Simulation summary

## C22H34I6N2Pd2 in P-1
r2SCAN+rVV10 results
convex hull distance ΔE_hull: 103 meV/atom
cohesive energy: 4.32 eV atom⁻¹
calculated density: 2.81 g/cm^3
energy of formation including the spin-orbit interaction: -0.137 eV atom⁻¹